At the DFT-r2SCAN level, NiB (Cmcm) shows an electronic density of states near the Fermi level (within about 0.2 eV) of 0.267 states/eV per atom and an average v_F of 5.078 10⁵ m/s.
At the DFT-PBEsol level, LiZn (Pmma, orthorhombic) shows a mass density of 4.229 g/cm3, a mean nearest-neighbour (NN) spacing of 2.622 Å, a mean Li–neighbor distance (12 nearest neighbors) of 2.727 Å and a mean Zn–neighbor distance (12 nearest neighbors) of 2.719 Å.
In the lab, InP (zincblende, F-43m) at ambient pressure shows a hole mass of 0.6 m_e. At the DFT-r2SCAN level, InP (under 4 GPa) shows a harmonic mean of the directional hole effective masses of 0.188 m_e.
At the DFT-PBE level, HfTiCN (P4/mmm, tetragonal) (remark: without LO-TO splitting) shows a highest Γ-point phonon frequency of 616 cm-1.
According to DFT-PBEsol, layered LiCoO2 (R-3m, rhombohedral) (-3% biaxial strain parallel to (10-10)) (remark: doubtful) has a strain along the (10-10) plane normal of 1.632 %.
According to WC, Zr2HfN3 (P-3m1, trigonal) has a ΔH_f of -2.2 eV/atom.
As measured, unstrained TiN (Fm-3m) has a shear modulus of 176.2 GPa and a Young's modulus of 450 GPa (298 K). As measured, unstrained TiN (cubic, Fm-3m) has a C11 of 625 GPa and a C12 of 165 GPa. At the DFT (LDA) level, TiN (Fm-3m) (on the lattice of TiC) shows an electronic density of states near the Fermi level (within about 0.2 eV) of 0.430 states/eV per atom, an average v_F of 6.958 10⁵ m/s, a modulus of rigidity (Hill average) of 179.2 GPa, a Young's modulus (Voigt–Reuss–Hill average) of 431.8 GPa, an elastic stiffness c11 of 513.5 GPa and an elastic stiffness c12 of 108.6 GPa.
At the PET-OMat-S (machine-learned potential) level, YScIn2N4 (P4mm) shows a lowest optical phonon frequency at Γ (imaginary shown as negative) of 92.68 cm-1.
At the DFT-PBEsol level, rock salt PbSe (Fm-3m, cubic) (ε = -3% along [001], all other strain components zero) shows a total energy per atom referenced to zero strain of 12.70 meV atom⁻¹ and a σ (uniaxial, tension positive) of -5.006 GPa.
According to DFT (LDA), AlBP2 (P3m1, trigonal) (under biaxial strain of +1% in the (11-20) plane, other dimensions fixed) has a calculated direct gap E_g,dir of 1.161 eV.
At the DFT-PBEsol level, ZrPtGe (F-43m) shows a unit-cell edge length a of 6.128 Å, a mass density of 10.36 g/cm3, a mean nearest-neighbour (NN) spacing of 2.653 Å, a smallest first-neighbour distance of germanium of 2.653 Å and a longest Ge–X distance (X = first-shell neighbor) of 2.653 Å.
Experimentally, V (Im-3m) at ambient pressure has an electron–phonon coupling constant of 0.6 (empirical, from tunnelling or Tc measurements). At the DFT-PBEsol level, bcc V (under 8 GPa) (remark: doubtful) shows a λ_e-ph of 1.490.